Compound & Space group & System & Theory & Result \\
\hline
tetragonal ordered MgS₀.₈Te₀.₂ & I4̄m2 & - & GGA-PBEsol & lowest zone-centre optic mode frequency (negative when imaginary) 47.63 cm-1; direction-averaged optical dielectric constant 4.521; directionally averaged long-wavelength refractive index 2.126; birefringence n_∥ − n_⊥ relative to the optic axis -0.004 \\
palmierite-type Ba3Nb2O8 & R-3m & -0.8% biaxial strain in the (0001) plane & GGA-PBEsol & lowest zone-centre optic mode frequency (negative when imaginary) -57.08 cm-1; direction-averaged optical dielectric constant 3.915; directionally averaged long-wavelength refractive index 1.979; birefringence n_∥ − n_⊥ relative to the optic axis 0.033 \\
rhombohedral Cs₄BeSb₂ & R3̄m & in the Cs₄BeAs₂ lattice & GGA-PBEsol & lowest zone-centre optic mode frequency (negative when imaginary) 17.85 cm-1; direction-averaged optical dielectric constant 5.711; directionally averaged long-wavelength refractive index 2.390 \\
tetragonal CsMg₄Bi₃ & P4/mmm & - & AM05 & lowest zone-centre optic mode frequency (negative when imaginary) 39.68 cm-1 \\